Task: estimate the r²SCAN+U result for Ba3NiNb2O9 (space group P-3m1).
Answer: VB1–VB2 splitting in the spin channel of the VBM 0.01 eV

Q: What does r²SCAN give for CuPtO2 (space group Pmna)?
A: The VB1–VB2 splitting in the spin channel of the VBM is 0.00 eV.

Task: estimate the r²SCAN+rVV10 result for K2NpS4 (space group I4/mmm).
Answer: VB1–VB2 splitting in the spin channel of the VBM 0.17 eV

Task: estimate the r²SCAN+rVV10 result for NaOsH2Br8 (space group C2/m).
Answer: VB1–VB2 splitting in the spin channel of the VBM 0.12 eV

Task: estimate the r²SCAN+U result for CsNiScF6 (space group Imma).
Answer: VB1–VB2 splitting in the spin channel of the VBM 0.00 eV

Task: estimate the r²SCAN result for LiBa2PuO6 (space group Fm-3m).
Answer: VB1–VB2 splitting in the spin channel of the VBM 0.00 eV

Q: What does r²SCAN+U give for LiNbO3-type PbNiO3?
A: The VB1–VB2 splitting in the spin channel of the VBM is 0.20 eV.

Q: What does r²SCAN+rVV10 give for FrCdCmSe3 (space group Cmcm)?
A: The VB1–VB2 splitting in the spin channel of the VBM is 0.00 eV.

Task: estimate the r²SCAN+U result for ZnCo(HPO3)2·5H2O (space group P-1).
Answer: VB1–VB2 splitting in the spin channel of the VBM 0.00 eV and energy distance to the opposite-spin VBM 0.46 eV

Q: What does r²SCAN+U give for Cr2RhWO8 (space group Cmmm)?
A: The VB1–VB2 splitting in the spin channel of the VBM is 0.27 eV.

Q: What does r²SCAN+U give for Ca4MnFe3Si10O30 (space group P1)?
A: The VB1–VB2 splitting in the spin channel of the VBM is 0.00 eV.

Q: What does r²SCAN+U give for AgBiNiF6 (space group P-31c)?
A: The VB1–VB2 splitting in the spin channel of the VBM is 0.00 eV.

Task: estimate the r²SCAN+rVV10 result for KCu2TcCl8 (space group P-1).
Answer: VB1–VB2 splitting in the spin channel of the VBM 0.23 eV

Task: estimate the r²SCAN+U result for Co2Nb2O7 (space group C2/m).
Answer: VB1–VB2 splitting in the spin channel of the VBM 0.06 eV

Q: What does r²SCAN give for Li3Sc3RhO8 (space group R-3m)?
A: The VB1–VB2 splitting in the spin channel of the VBM is 0.03 eV.

Task: estimate the r²SCAN result for AgTeO4 (space group Cccm).
Answer: VB1–VB2 splitting in the spin channel of the VBM 0.79 eV

Task: estimate the r²SCAN result for K4U3TiN8 (space group C2).
Answer: VB1–VB2 splitting in the spin channel of the VBM 0.00 eV

Q: What does r²SCAN+U give for AcNiRuO6 (space group P312)?
A: The VB1–VB2 splitting in the spin channel of the VBM is 0.06 eV.

Q: What does r²SCAN give for Sr2MgIrO6 (space group I4/m)?
A: The VB1–VB2 splitting in the spin channel of the VBM is 0.29 eV.

Q: What does r²SCAN+U give for PrFeGe2O7 (space group P2_1/c)?
A: The VB1–VB2 splitting in the spin channel of the VBM is 0.00 eV.

Q: What does r²SCAN give for AgPb2PuO6 (space group R3)?
A: The VB1–VB2 splitting in the spin channel of the VBM is 0.02 eV.

Q: What does r²SCAN give for Ca2InIrO6 (space group P2_1/c)?
A: The VB1–VB2 splitting in the spin channel of the VBM is 0.07 eV.

Q: What does r²SCAN+rVV10 give for LaGdO2I2 (space group P4mm)?
A: The VB1–VB2 splitting in the spin channel of the VBM is 0.00 eV.

Q: What does r²SCAN+rVV10 give for RbFeSe2 (space group C2/c)?
A: The VB1–VB2 splitting in the spin channel of the VBM is 0.27 eV.